DFT results

A neutral Pd vacancy (12-fold site) in Pt3Pd2Ni3Si4 (space group Pm) (24-atom cell, from the pure elements) was studied in GGA-PBE, where its defect formation energy equals 1.42 eV.
A neutral Au vacancy (next to 10 Au and 2 Sb) in Au5Sb (space group R32) (24-atom cell, Au-rich) was studied in GGA-PBEsol, where its defect formation energy equals 0.36 eV.
A neutral Zr vacancy (site 2 of 4) in HfZr4C2N3 (space group Cm) (30-atom cell, from the pure elements) was studied in r2SCAN+rVV10 (remark: doubtful), where its defect formation energy equals 3.72 eV.
Within GGA-PBE, a neutral oxygen vacancy defect (Vac_O) (4-fold site) in monoclinic hafnium oxide (space group P21/c, #14) (supercell of 24 atoms, under hafnium-rich conditions) is found to have a defect formation energy of 0.99 eV.
Within GGA-PBE, a neutral Cu vacancy (16-fold site) in LuCu5 (space group F-43m) (24-atom cell, Cu-rich) is found to have a defect formation energy of 1.15 eV.
Within GGA-PBEsol, neutral antisite zinc on the phosphorus sublattice (Zn_P) in K4P2Zn (space group R-3m, #166) (28-atom cell, chemical potentials of the pure elements) (remark: doubtful: it includes the strain energy of another functional's geometry) is found to have a defect formation energy of 3.40 eV.
Within GGA-PBE, a neutral niobium vacancy defect (Vac_Nb) in a sheet of NbS2 (niobium disulfide) (supercell of 36 atoms, under sulfur-rich conditions) is found to have a defect formation energy of 2.85 eV.
Neutral antisite lithium on the tantalum sublattice (Li_Ta) in ferroelectric lithium tantalate (space group R3c, #161) (40-atom cell, chemical potentials of the pure elements) was studied in MACE-MPA-0+D3(BJ) (machine-learned potential), where its defect formation energy equals 12.72 eV.
A neutral Ti vacancy (next to 5 S and 1 Se) in a sheet of Ti3S5Se (27-atom cell, from the pure elements) was studied in r²SCAN, where its defect formation energy equals 6.32 eV.
Within PBE+D3(BJ), a neutral H interstitial in Bi2SO5 (space group Aem2) (32-atom cell, from the pure elements) is found to have a defect formation energy of 2.28 eV.
A neutral monovacancy (Vac_Ge) (site 1 of 2) in R8 germanium (32-atom cell, chemical potentials of the pure elements) was studied in GGA-PBE, where its defect formation energy equals 1.23 eV.
Neutral antisite aluminum on the gallium sublattice (Al_Ga) in Al4As2GaInP4 (space group C2, #5) (48-atom cell, chemical potentials of the pure elements) was studied in SevenNet-0+D3(BJ) (machine-learned potential), where its defect formation energy equals -0.30 eV.
Within GGA-PBEsol, a neutral cadmium vacancy defect (Vac_Cd) in defect chalcopyrite cadmium gallium selenide (35-atom cell, chemical potentials of the pure elements) is found to have a defect formation energy of 3.13 eV.
A neutral chlorine vacancy defect (Vac_Cl) (site 2 of 2) in Cl3Cs2F3Pt (space group Fmm2, #42) (36-atom cell, chemical potentials of the pure elements) was studied in r2SCAN+rVV10 (remark: doubtful: it includes the strain energy of another functional's geometry), where its defect formation energy equals 2.30 eV.
A neutral indium vacancy defect (Vac_In) (site 2 of 3) in GaIn3S2Se2 (space group P3m1, #156) (biaxially strained by +1.5% in the (0001) plane, supercell of 32 atoms, pure-element chemical potentials) was studied in MACE-MPA-0 (machine-learned potential) (remark: doubtful: it includes the strain energy of another functional's geometry), where its defect formation energy equals 1.48 eV.
A neutral tungsten vacancy defect (Vac_W) in NbS4W (space group R3m, #160) (24-atom cell, chemical potentials of the pure elements) was studied in SevenNet-0 (machine-learned potential) (remark: doubtful: it includes the strain energy of another functional's geometry), where its defect formation energy equals 4.41 eV.
A neutral tantalum vacancy defect (Vac_Ta) in K2NbO6Ta (space group P4/mmm, #123) (40-atom cell, chemical potentials of the pure elements) was studied in GGA-PBEsol, where its defect formation energy equals 18.09 eV.
A neutral N vacancy (site 3 of 4) in InAl3N4 (space group P3m1) (32-atom cell, from the pure elements) was studied in PET-OMat-S (machine-learned potential), where its defect formation energy equals 4.48 eV.
A neutral platinum vacancy defect (Vac_Pt) in Ge4PdPt3Ti4 (space group P-43m, #215) (24-atom cell, chemical potentials of the pure elements) was studied in GGA-PBEsol, where its defect formation energy equals 3.15 eV.
Within GGA-PBE, a neutral tellurium vacancy defect (Vac_Te) (next to 3 Ge and 3 Te) in GeSb2Te4 (GST124) (space group R-3m, #166) (28-atom cell, chemical potentials of the pure elements) (remark: doubtful: it includes the strain energy of another functional's geometry) is found to have a defect formation energy of 0.72 eV.
Within GGA-PBE, a neutral antimony vacancy defect (Vac_Sb) in AsSbSnZn (space group R3m, #160) (28-atom cell, chemical potentials of the pure elements) (remark: doubtful: it includes the strain energy of another functional's geometry) is found to have a defect formation energy of 0.68 eV.
Within MACE-MPA-0 (machine-learned potential), neutral antisite zirconium on the hafnium sublattice (Zr_Hf) (site 2 of 2) in ordered Hf0.75Zr0.25O2 (space group Amm2, #38) (24-atom cell, chemical potentials of the pure elements) is found to have a defect formation energy of 0.61 eV.
A neutral Br interstitial in KO3Br (space group R3m) (45-atom cell, from the pure elements) was studied in MACE-MPA-0 (machine-learned potential), where its defect formation energy equals 0.84 eV.
Within GGA-PBEsol, a neutral gold vacancy defect (Vac_Au) in L12 AuPd3 (space group Pm-3m, #221) (supercell of 32 atoms, under gold-rich conditions) (remark: doubtful: it includes the strain energy of another functional's geometry) is found to have a defect formation energy of 1.98 eV.